When MgCd2TeO6 (R3) is calculated with DFT (r2SCAN), the calculated band gap is 2.23 eV.

We ran hybrid DFT (HSE06) on In2LiPS2 (I-4m2) and found that its calculated band gap is 2.16 eV.